r2SCAN predicts that an In atom (bonded to 6 O; 3.67 Å from the defect) at an O vacancy (charge +2; the missing O was bonded to 1 In, 1 Ga and 2 Zn; nearest metals In at 2.4 Å, Zn at 2.4 Å, Ga at 2.6 Å, Zn at 3.0 Å and Zn at 3.2 Å) in amorphous InGaZnO$_4$ cooled from the melt at 270 K/ps (remark: such values missed their lab check, which had only other elements; a learned potential made the glass) has a ¹¹⁵In C_Q of 97 MHz and an EFG asymmetry parameter η of 0.06.